Li2TlAsI6 (space group R-3), (10-10) surface, 8.3 Å film by HSE06 hybrid DFT -> mean distance to the closest neighbouring atom 2.771 angstrom, vertical distance between the film's topmost and bottommost nuclei 9.873 angstrom, minimum nearest-neighbour distance 2.595 angstrom